DFT results

Formula	Symmetry	System	Theory	Remark	Result
CaLaCo4Ge4	P4/mmm, No. 123	(1 0 1) surface plane, 7.4 Å thick film	DFT (r2SCAN)	-	mean distance to the nearest neighbour 2.381 Å; distance between the film's outermost nuclei 6.461 Å; shortest distance between two atoms 2.174 Å
La2AgSn2	P4/mbm, No. 127	-	DFT (r2SCAN)	-	energy of formation -0.68 eV/atom
La3Ni2Si3	Cmcm	(010) surface, 10.9 Å film	DFT (r2SCAN)	-	surface energy 0.91 J/m2
TiCoNi2Si2	P21/m, No. 11	-	DFT (r2SCAN)	-	density of states within about 0.4 eV of the Fermi level 0.630 states/eV per atom
FeCo3Sn4	Im-3m, No. 229	-	OFR2	-	density of states within about 0.4 eV of the Fermi level 0.441 states/eV per atom; spin polarisation near the Fermi level -10.33 %; largest spin moment on one atom 1.515 μB
Sr2AuAl7	P4mm	neutral Sr interstitial, 40-atom cell, from the pure elements	DFT (r2SCAN)	-	defect formation energy 3.67 eV
Ta3Mo3C4	P4mm, No. 99	(1 1 0) surface plane, 4.4 Å thick film	hybrid DFT (HSE06)	-	density of states within about 0.2 eV of the Fermi level 0.273 states/eV per atom
Mg2ZrPt3	P4/mmm, No. 123	Hf(Zr) center, substituted fraction x = 1/4	hybrid DFT (HSE06)	doubtful: it includes the strain energy of another functional's geometry	substitution energy -0.05 eV
Ca2Zn3	Immm, No. 71	-	PET-OMAD-S (machine-learned potential)	-	energy of formation -0.26 eV/atom
KNa2LaCl6	R3	Pb substituting for Na (site 1 of 2), 1 in 6	PBE0	-	calculated widest gap near the Fermi level 3.356 eV; calculated gap between filled and empty levels 2.499 eV; net spin moment of the cell 1 μB; largest spin moment on one atom 0.316 μB
FrAsH	C2/m, No. 12	(0 1 0) surface plane, 5.7 Å thick film	PET-MAD-S 1.6 (machine-learned potential)	-	surface energy 0.27 J/m2
Nb4Ir5Zn	P4/mmm, No. 123	-	DFT (r2SCAN)	-	density of states within about 0.2 eV of the Fermi level 0.748 states/eV per atom
BeCdSe2	Pmn21, No. 31	-	WC	doubtful	hole mass (harmonic mean over directions) 0.716 m_e
Rb2CaZn2Se4	C2/m, No. 12	(0 1 0) surface plane, 8.2 Å thick film	hybrid DFT (HSE06)	-	mean distance to the nearest neighbour 2.650 Å; distance between the film's outermost nuclei 6.699 Å; shortest distance between two atoms 2.271 Å
YRhPtSi2	P4/nmm, No. 129	neutral V(Y) center, 40-atom supercell, referenced to the pure elements	WC	doubtful: it includes the strain energy of another functional's geometry	defect formation energy 4.69 eV
rhombohedral Ge4Sb2Te7	-	neutral Te(Sb) center, 52-atom supercell, referenced to the pure elements	PET-MAD-S 1.6 (machine-learned potential)	doubtful: it includes the strain energy of another functional's geometry	defect formation energy 1.01 eV
LaYAl2	P4/mmm, No. 123	(1 1 0) surface plane, 10.3 Å thick film	hybrid DFT (HSE06)	-	density of states within about 0.2 eV of the Fermi level 0.419 states/eV per atom
Na5InO4	Pmmn	(100) surface, 11.0 Å film	DFT (LDA)	doubtful: it includes the strain energy of another functional's geometry	surface energy 0.93 J/m2
ScNiAlO4	Imma, No. 74	neutral V(O) center (4-fold site), 28-atom supercell, referenced to the pure elements	DFT-PBEsol	not the ground state	defect formation energy 5.73 eV
Ta2WSe4Te2	P3m1	S substituting for Te (site 1 of 2), 1 in 8	rVV10	-	substitution energy -1.35 eV
ordered In0.5Al0.5Se	P-1, No. 2	(0 1 0) surface plane, 20.2 Å thick film	DFT (LDA)	-	electron affinity 4.38 eV
RaO	Fm-3m	(110) surface, 16.0 Å film	DFT-PBEsol	-	ionization energy 2.52 eV
CoNiGe	P-62m, No. 189	(10-10) surface plane, 22.8 Å thick film	DFT-PBEsol	doubtful	work function 4.97 eV
HfZr4Al	Amm2, No. 38	-	LAK	doubtful: it includes the strain energy of another functional's geometry	energy of formation -0.11 eV/atom
CrMnNi4	Amm2, No. 38	-	MACE-MPA-0 (machine-learned potential)	-	elastic Debye temperature 433.7 K
BaCuZn2	R-3m, No. 166	-	r2SCAN+SOC	-	density of states within about 0.2 eV of the Fermi level 0.599 states/eV per atom; mean Fermi velocity 5.367 10⁵ m/s
ScTiGe4	Amm2, No. 38	(0 1 0) surface plane, 9.3 Å thick film	DFT-PBEsol	-	work function 4.28 eV
LaC8	P6/mmm, No. 191	(10-11) surface plane, 12.7 Å thick film	MGGAC	-	density of states within about 0.2 eV of the Fermi level 0.163 states/eV per atom
MgIn2Ga	I-4m2, No. 119	(1 1 0) surface plane, 6.6 Å thick film	DFT-PBEsol	-	density of states within about 0.2 eV of the Fermi level 0.482 states/eV per atom
Ba2YInAg2S2Se4	C2/m, No. 12	-	MACE-MPA-0 (machine-learned potential)	-	bulk modulus 37 GPa
Ca3Hg2As4	C2/m, No. 12	-	r2SCAN+SOC	-	density of states within about 0.4 eV of the Fermi level 0.096 states/eV per atom
MoWMnAl	F-43m, No. 216	-	hybrid DFT (HSE06)	-	calculated band gap 0.00 eV